HSE06 run on NaLa2TaS4O2 (#1) finished: theoretical E_gap = 2.46 eV
HSE06 run on CuSc3N2S2 (P-4m2) finished: theoretical E_gap = 2.27 eV
TASK run on aluminum nitride, under biaxial strain of -3.6% in the (10-10) plane, other dimensions fixed finished: theoretical E_gap = 6.42 eV [observed: unstrained AlN (2H, P63mc): band gap = 6.2 eV (direct)]
HSE06 run on HgBe7S5Se3 (P3m1) finished: theoretical E_gap = 2.13 eV
GW (G₀W₀@HSE06) run on Sr3Ti2ZrO9 (#164), biaxially strained by +1.2% in the (0001) plane finished: theoretical E_gap = 4.09 eV
HSEsol run on CdBePH (#156) finished: theoretical E_gap = 0.00 eV
r2SCAN+D3(BJ) run on AuCd-type NbPt, ε = +1.6% along [001], all other strain components zero finished: theoretical E_gap = 0.00 eV [observed: unstrained NbPt (phase not stated): band gap = 0 eV (a metal, no gap)]
HSE06 run on MgGa2PbN4 (#121) finished: theoretical E_gap = 1.60 eV
HSE12s+SOC run on TaTiN2 (Pmn21) finished: theoretical E_gap = 0.00 eV
evGW@r2SCAN run on KLi2LaP2 (#164) finished: theoretical E_gap = 2.14 eV
TM run on Sc2CdSe4 (Fd-3m) finished: theoretical E_gap = 0.66 eV
PBEsol0 run on Pt2Ge2TeS (#4) finished: theoretical E_gap = 1.32 eV
WC run on CuPd2In3 (#123) finished: theoretical E_gap = 0.00 eV
HSE06 run on Ti2PtPdGa2 (#187), at a pressure of 8 GPa finished: theoretical E_gap = 0.00 eV
BLYP run on RhCu (#141) finished: theoretical E_gap = 0.00 eV
GW (G₀W₀@r2SCAN) run on Ca4N2ClI (P-6m2) finished: theoretical E_gap = 3.81 eV
LDA run on FeRhCoSi (#216), ε_[001] = -1%, uniaxial finished: theoretical E_gap = 0.00 eV
HSEsol+SOC run on ZrNiSi (#139) finished: theoretical E_gap = 0.00 eV
evGW@r2SCAN run on Cu2PbGeCl6 (R-3) finished: theoretical E_gap = 3.37 eV
evGW0@PBEsol run on spinel magnesium indium oxide finished: theoretical E_gap = 3.66 eV
r2SCAN50 run on HfSn3O8 (#6) finished: theoretical E_gap = 7.29 eV
r2SCAN+D3(BJ) run on TiMo3S6Te2 (#156) finished: theoretical E_gap = 0.00 eV
HSE06 run on chalcopyrite copper gallium disulfide (remark: doubtful: two programs disagree under PBEsol) finished: theoretical E_gap = 2.15 eV [observed: band gap = 2.43 eV (chalcopyrite, 300 K)]
SCAN+rVV10 run on Pb2NbO4 (#139) finished: theoretical E_gap = 0.00 eV